First-principles data

ωB97M-V//r2SCAN+rVV10 run on AlMe2Cl adsorbed on α-cristobalite SiO2(101) with 4.9 OCH3 per nm², coverage 0.61 per nm², intact (remark: not checked against measurements; distant slab atoms move, so it may depend on the cell's size; at best metastable, as a reacted form is lower in r2SCAN+rVV10) finished: ΔE_ads relative to ½ [Al(CH3)2Cl]2(g) = -0.59 eV
RPBE-D3//r2SCAN+rVV10 run on adsorbed AlCl₃ on the hydroxylated (-111) surface of monoclinic HfO₂, with 2.3 terminal and 2.3 bridging OH groups per nm², molecularly adsorbed at 0.76 per nm² (remark: not checked against measurements) finished: adsorption energy using one-half the total energy of free Al₂Cl₆ as the zero = -2.09 eV